DFT results

r2SCAN+U+rVV10 shifted to the HSE06 gap run on Br₁₂In₄Ti₃ [Cm, No. 8] finished: computed optical absorption onset relative to Eg = 0.06 eV, direct absorption edge (α = 10 μm⁻¹) = 1.81 eV, optical absorption coefficient for vertical transitions at a wavelength of 589 nm = 1.4 per μm, ideal solar cell efficiency for a 0.5 μm thick absorber with direct absorption only = 14.1 %